DFT results

1. monoclinic Cs3AsCl6 (P21/c): r²SCAN+rVV10 average Bader volume per Cs atom 38.9 Å³, average Bader volume per As atom 13.9 Å³, average Bader volume per Cl atom 34.7 Å³
2. Sc2IrPdGa4 (Amm2): r2SCAN volume 16.7 Å³/atom